Compound  Space group  System  Theory  Remark  Result
Ge dangling bond (backed by two Si and one Ge) with B in place of the Ge near the interface of SiO2 on relaxed Si0.25Ge0.75(001)  -  located in Si$_{0.25}$Ge$_{0.75}$, interface 1 at a distance of 1.4 Å  TASK  one site in one model; the same calculation in HSE06 missed its lab check  defect transition level (0/-1) above E$_{V}$ of Si$_{0.25}$Ge$_{0.75}$ 0.61 eV
TiI₄* on Si-terminated C54-TiSi₂(111) precovered by H* at 17.6 nm⁻²  -  slab cell with a surface area of 1.36 nm²  rev-vdW-DF2  this method missed its lab check on clean surfaces; the surface itself rearranges; it may split as it lands; the layer has a lower arrangement that the search missed; the search may have missed a lower arrangement of the layer; may include a further rebuilding of the surface  adsorption energy ΔE$_{ads}$ (exothermic negative) -0.61 eV
amorphous InGaZnO_x (In/Ga/Zn molar ratio 1/1/4)  -  Zn atom (bonded to 4 O; 2.82 Å from the defect) at interstitial H (charge -1; as H on metal; nearest metals Zn at 1.7 Å, In at 2.0 Å, Zn at 2.8 Å, In at 3.3 Å and Zn at 3.4 Å)  LAK on r²SCAN geometries  such values missed their lab check; a learned potential made the glass; usually not the lowest form at this charge  QCC C_Q for Zn-67 22.2 MHz
amorphous ZrSiO4  -  reaction Si-O + H2 → Si-H + H-O of one molecule with one Si-O bond, at one 1.64 Å bond picked as typical, with the attacked Si bonded to 4 O, and the leaving O to 2 Si at an angle of 120° to the bond, with the molecule beside it, before it reacts  r²SCAN+rVV10  a learned potential made the glass  Si···O separation of the attacked centre and the leaving atom 1.64 Å; d(Si–H) between the attacked atom and the attacking atom from the molecule 3.22 Å; d(H_attacking–H_transferred) 0.74 Å; interatomic distance between the departing O and the migrating H 3.12 Å
RhSi  Pnma, orthorhombic  C interstitial migration, along [010], the slowest diffusion direction  RPBE + harmonic transition-state theory on rescaled r²SCAN geometries and vibrations  not checked against measurements  log10 of the diffusion coefficient in m²/s at 100 °C -21.3; log10 of the diffusion coefficient in m²/s at 400 °C -14.7; log10 of the diffusion coefficient in m²/s at 800 °C -11.6; diffusion E$_{a}$ (local Arrhenius slope, 400 °C) 1.10 eV; base-10 logarithm of the Arrhenius prefactor for diffusion in m²/s at 400 °C -6.4
amorphous SiOₓ with x = 1.5 (modelled as Si44O66)  -  reaction Si-O + HCl → Si-Cl + H-O of one molecule with one Si-O bond, at one 1.63 Å bond picked as typical, with the attacked Si bonded to 3 O and 1 Si, and the leaving O to 2 Si at an angle of 146° to the bond  r²SCAN+rVV10  barely checked against measurements; the glass is a bond-switching model; probably about 0.2 eV too low, to judge by coupled cluster on molecules; the attacked bond doesn't fully break  energy of the transition state with respect to the separated reactants (free molecule and glass) 1.29 eV; transition-state energy above the molecule's lowest state beside the bond 1.15 eV
4H-SiC  P6$_{3}$mc, hexagonal  native C interstitial complexed with S replacing C, at a hexagonal (h) C lattice site, total spin moment 0 μB in the 0 charge state and 1 μB in the -1 charge state  HISS  it has rearranged away from the named sites; such values missed their lab check  vertical optical transition energy for electron ionization at q = -1 0.81 eV; E$_{em}$^vert (h⁺ capture, initial q = -1) 2.87 eV
the reaction Ru(cyclo[C(CHCH3)CHCHCHCHCH])(chd)* → Ru(chd)* + cyclo[C(CHCH3)CHCHCHCHCH]* on Ru(0001)  -  chd: 1,3-cyclohexadiene  harmonic transition-state theory on rev-vdW-DF2  this method missed its lab check on barriers; an adsorbate's ring lies on the surface, and has nearly left its metal; the barrier may be too low, as DFT didn't follow the whole path  log₁₀ of the forward rate constant k$_{f}$ (s⁻¹) at 200 °C 8.3; log₁₀ of the forward rate constant k$_{f}$ (s⁻¹) at 300 °C 9.0; log₁₀ of the forward rate constant k$_{f}$ (s⁻¹) at 400 °C 9.5